BaWN3 (C2) by r²SCAN -> field gradient Vzz (Ba) 8.52 ×10²¹ V/m², field gradient's asymmetry (Ba) 0.55, quadrupole coupling size (Ba) 48.6 MHz, highest NQR line (Ba) 25.5 MHz, field gradient Vzz (W) -17.5 ×10²¹ V/m², field gradient's asymmetry (W) 0.24
Ti2FePdCu2Al2 (P-4m2) by r²SCAN -> field gradient Vzz (Ti) -0.80 ×10²¹ V/m², field gradient's asymmetry (Ti) 0.35, quadrupole coupling size (Ti) 4.79 MHz, highest NQR line (Ti) 1.01 MHz, field gradient Vzz (Fe) 0.21 ×10²¹ V/m², field gradient's asymmetry (Fe) 0.00
RbSrCrF6 (Imma) by r²SCAN+U -> field gradient Vzz (Rb) 3.77 ×10²¹ V/m², field gradient's asymmetry (Rb) 0.54, quadrupole coupling size (Rb) 12.2 MHz, highest NQR line (Rb) 6.37 MHz, field gradient Vzz (Sr) 8.40 ×10²¹ V/m², field gradient's asymmetry (Sr) 0.76
La3Ru2In3 (C2/m) by r²SCAN -> field gradient Vzz (Ru) 16.7 ×10²¹ V/m², field gradient's asymmetry (Ru) 0.69, quadrupole coupling size (Ru) 186 MHz, highest NQR line (Ru) 51.8 MHz
BaMg2Pb2 (P4/nmm) by r²SCAN -> field gradient Vzz (Ba) 3.18 ×10²¹ V/m², field gradient's asymmetry (Ba) 0.00, quadrupole coupling size (Ba) 18.2 MHz, highest NQR line (Ba) 9.08 MHz
RbLaNb6Cl18 (R3) by r²SCAN+rVV10 -> field gradient Vzz (Rb) 0.98 ×10²¹ V/m², field gradient's asymmetry (Rb) 0.00, quadrupole coupling size (Rb) 3.17 MHz, highest NQR line (Rb) 1.58 MHz, field gradient Vzz (La) -1.16 ×10²¹ V/m², field gradient's asymmetry (La) 0.00
CrCoP2 (Pmc21) by r²SCAN -> field gradient Vzz (Cr) 4.39 ×10²¹ V/m², field gradient's asymmetry (Cr) 0.81, quadrupole coupling size (Cr) 15.9 MHz, highest NQR line (Cr) 8.79 MHz, field gradient Vzz (Co) 2.59 ×10²¹ V/m², field gradient's asymmetry (Co) 0.22
HgBrF5 (C2/c) by r²SCAN+rVV10 -> field gradient Vzz (Br) -158 ×10²¹ V/m², field gradient's asymmetry (Br) 0.01, quadrupole coupling size (Br) 1179 MHz, highest NQR line (Br) 589 MHz
PbPuF6 (R-3m) by r²SCAN+U -> field gradient Vzz (Pb) -1.62 ×10²¹ V/m², field gradient's asymmetry (Pb) 0.00, field gradient Vzz (F) 6.24 ×10²¹ V/m², field gradient's asymmetry (F) 0.05
Nb3Br8 (P-3m1) by r²SCAN+rVV10 -> field gradient Vzz (Nb) -2.90 ×10²¹ V/m², field gradient's asymmetry (Nb) 0.93, quadrupole coupling size (Nb) 22.4 MHz, highest NQR line (Nb) 3.46 MHz
ZrMoCr4 (F-43m) by r²SCAN -> field gradient Vzz (Zr) 0.83 ×10²¹ V/m², field gradient's asymmetry (Zr) 0.57, quadrupole coupling size (Zr) 3.51 MHz, highest NQR line (Zr) 0.997 MHz, field gradient Vzz (Mo) -1.09 ×10²¹ V/m², field gradient's asymmetry (Mo) 0.01
CsYGeCl6 (P312) by r²SCAN+rVV10 -> field gradient Vzz (Ge) -0.145 ×10²¹ V/m², field gradient's asymmetry (Ge) 0.00, quadrupole coupling size (Ge) 0.685 MHz, highest NQR line (Ge) 0.114 MHz, field gradient Vzz (Cl) -5.09 ×10²¹ V/m², field gradient's asymmetry (Cl) 0.96
Rb2Ba6Sb5HO (I4/mcm) by r²SCAN+rVV10 -> field gradient Vzz (Rb) 1.94 ×10²¹ V/m², field gradient's asymmetry (Rb) 0.60, quadrupole coupling size (Rb) 6.26 MHz, highest NQR line (Rb) 3.31 MHz, field gradient Vzz (O) -0.43 ×10²¹ V/m², field gradient's asymmetry (O) 0.00
Yb6RuO12 (R-3) by r²SCAN -> field gradient Vzz (Ru) 4.71 ×10²¹ V/m², field gradient's asymmetry (Ru) 0.00, quadrupole coupling size (Ru) 52.3 MHz, highest NQR line (Ru) 15.7 MHz
Y3Zr2Sb3 (P63/mcm) by r²SCAN+rVV10 -> field gradient Vzz (Sb) 6.22 ×10²¹ V/m², field gradient's asymmetry (Sb) 0.56, quadrupole coupling size (Sb) 81.6 MHz, highest NQR line (Sb) 23.2 MHz
Ag2Sb3Te3Se2 (I4/mmm) by r²SCAN+rVV10 -> field gradient Vzz (Ag) -1.82 ×10²¹ V/m², field gradient's asymmetry (Ag) 0.00, field gradient Vzz (Se) 25.0 ×10²¹ V/m², field gradient's asymmetry (Se) 0.00